titanium dioxide-B by r2SCANh → electronic permittivity 5.16, lowest optical vibration at Γ 128 cm⁻¹, highest vibration at Γ, with the longitudinal shift 1056 cm⁻¹ [observed: TiO2 (rutile, P42/mnm): electronic permittivity 7.37 (weighted mean over directions)]
triclinic NaFe<sub>2</sub>Mo<sub>3</sub>O<sub>12</sub> (P-1) by HSE06, on the structure from r2SCAN+U → electronic permittivity 3.73